ordered NiGe0.5Si0.5 (Pmc21, #26) | DFT (PBE) | a-axis lattice constant 3.410 angstrom | unit-cell parameter b 5.748 angstrom | unit cell dimension c 5.299 angstrom | mass density 6.974 g/cm³ | mean distance to the closest neighbouring atom 2.319 angstrom | min. internuclear distance 2.291 angstrom
ScNbCS (R3m, #160), B_{C} center, x_B = 25% | DFT (PBEsol) | a-axis lattice constant 3.322 angstrom | unit cell dimension c 17.68 angstrom | average distance from the dopant site to its 6 nearest neighbors 2.277 angstrom | per-atom volume change ΔV/V_0 1.234 %
gray tin (Sn), (111)-oriented surface, hydrogen-terminated film, 11.5 Å thick | PBEsol+D3(BJ) (remark: doubtful) | density of states N(E) averaged over approximately E_F ± 0.2 eV 0.030 states/eV per atom
Ag, slab model of the (001) surface, around 12 angstroms thick, outermost silver swapped out for platinum | DFT-LDA | calculated bandgap 0.0 eV